Calculated properties

compound & symmetry & case & method & compression modulus [GPa] & experiment \\
\hline
Na2Ca4Ni3ScO12 & C2 & - & r2SCAN & 121 & - \\
α-magnesium dihydride & P4$_{2}$/mnm & - & r2SCAN & 53 & bulk modulus = 45 GPa (TiO2 type) \\
Ca$_{3}$Cu$_{8}$O$_{11}$ & P2/m & - & r²SCAN+U+rVV10 & 119 & - \\
BaSrAu$_{2}$As$_{2}$ & Pnnm & - & r²SCAN+rVV10 & 63 & - \\
TiTc$_{2}$O$_{6}$ & Pbcn & - & r²SCAN+U & 230 & - \\
Co$_{5}$Ni$_{2}$In$_{11}$ & P1 & - & LDA & 113 & - \\
NaAgF$_{2}$ & R$\bar{3}$m & - & r2SCAN & 62 & - \\
Zr$_{3}$PbC$_{2}$ MAX phase & - & no spin & r2SCAN & 148 & - \\